Calculated properties

Formula; Symmetry; System; Theory; Work function Φ [eV]
Sn3Sb2As; I4/mmm; (110) surface plane, film thickness 12.0 Å; SCAN+rVV10; 4.70
CaLaYAg; P4mm; (110) surface plane, film thickness 5.1 Å; r2SCAN+D3(BJ)-ATM; 2.76
Mg2RuGa; P63/mmc; (10-10) surface plane, film thickness 14.9 Å; HSE06; 3.58
VPd2Au2; I4/mmm; (110) surface, 3.9 Å film; optB88-vdW; 5.23
Ba4Sr4Ca5; I4/m; (101) surface plane, film thickness 16.5 Å; PBEsol; 2.58
TaPd2Cu; P4/mmm; (110) surface plane, film thickness 6.0 Å; HSE06; 4.53
IrGeP; Pmn21; (100) surface plane, film thickness 10.1 Å; optB86b-vdW; 4.94
WPd8; I4/mmm; (100) surface plane, film thickness 8.2 Å; r2SCAN; 4.84
CaYCu2Ga4; Amm2; (010) surface, 10.6 Å film; PBEsol; 3.93
Ti2Al3; -; (100) film, around 8 Å thick, {110} surface in the parent cubic setting, substitutional Ge on the outermost Al sites; PBEsol; 3.90
Sc2InS; -; (11-20) film, roughly 9 angstroms thick, using the ordered phase's crystallographic axes; MS-PBEl; 2.70
ScPd2Ga; P63/mmc; (10-10) surface plane, film thickness 3.7 Å; PBEsol; 3.97
Sc6SiTe5; C2/m; (010) surface plane, film thickness 18.3 Å; r2SCAN; 3.34
scandium monoselenide (ScSe); P63/mmc; (11-20) surface plane, film thickness 7.5 Å; PBEsol; 3.31
Pt2NiAg; R-3m; (11-20) surface plane, film thickness 8.2 Å; r2SCAN; 4.60
CaHfN2; R-3m; (10-10) surface plane, film thickness 9.4 Å; r2SCAN; 3.86
LiYbPb; -; (11-20) film, thickness ≈ 10 Å, Au substituted for the outermost Li; PBEsol; 3.98
Ti3Co2Ga3; P-62m; (10-10) surface plane, film thickness 17.1 Å; LDA; 4.16
Sc3Pt2; -; (10-10) film, about 12 Å thick, with Pd for the outermost Pt; LDA; 3.94
Rh3Sn4; -; (100) film, about 12 Å thick; rVV10; 4.48
Pd2AuBi; -; (110) film, thickness ≈ 9 Å, Ag substituted for the outermost Au; r2SCAN; 4.46
HfRuCoAl; F-43m; (110) surface plane, film thickness 6.5 Å; PBEsol; 4.44
CsCl-type RhZn; -; (110) surface plane, film thickness 10.5 Å; r2SCAN+SOC; 4.87
Cu2SnP2; P-3m1; (10-11) surface plane, film thickness 11.8 Å; HISS; 4.74